1. thermal ALD of Cu on Cu(111) from Cu(hfac)(cod), then O2, then NH3, doses: 10 Pa for 2 s then 100 Pa for 10 s then 100 Pa for 10 s, with 5 s purges, cod: 1,5-cyclooctadiene, hfac: hexafluoroacetylacetonate: a mean-field microkinetic model on r2SCAN+rVV10//rev-vdW-DF2 (worse than guessing on published processes) (remark: this model missed its lab check; the precursor already loosens a ligand as it lands; the model has no sink for the precursor's carbon, so any that stays limits growth; saturation is unsure, as dense layers rebuild the surface; no growth of Cu, with solid C favoured; that may be false, as this functional puts deposition too far uphill) net per-cycle Cu growth at 100 °C 0.00 atoms/nm², net per-cycle Cu growth at 200 °C 0.00 atoms/nm²